silicon dangling bond back-bonded to three silicon atoms near the interface of SiO₂ with Si(001) (model #3), 0.8 Å into the Si from interface 2, total charge 0, reaction: Si• + NH3 → Si-NH2 + H
functional: LC-ωPBE
remark: one path at one site in one model; the bonds that change differ from those named; the released atom ends up bonded, not free; not checked against measurements
energy of the transition state relative to the neutral dangling bond alone and NH3 in the gas: 1.65 eV